DFT results

Compound, System, Theory, Remark, "log10 uptake-rate ratio, Cu(111) over SiO2, at 150 °C (lower bound)", "log10 uptake-rate ratio, Cu(111) over SiO2, at 250 °C (lower bound)", Upper end of the range of log10(rate on Cu(111) / rate on SiO2) for uptake at 150 °C, Upper end of the range of log10(rate on Cu(111) / rate on SiO2) for uptake at 250 °C
bare Cu(111) surface relative to amorphous SiO2 with 4.1 OH nm⁻², "initial uptake of pentakis(dimethylamido)tantalum after the inhibitor butanethiol (100 Pa; a full layer wherever it stays), gas-phase precursor at a pressure of 10 Pa", transition-state theory on rev-vdW-DF2//r²SCAN+rVV10 (no better than guessing on published processes), "this method missed its lab check on sticking probabilities; first steps on ideal surfaces, not a film's selectivity; one patch of a glass that a learned potential made; the limits are for a further step that takes 1 s or no time; the slab has a lower form; this approach missed its lab check on selectivity; uptake on Cu(111) is rough", -44.9, -39.9, -35.0, -29.4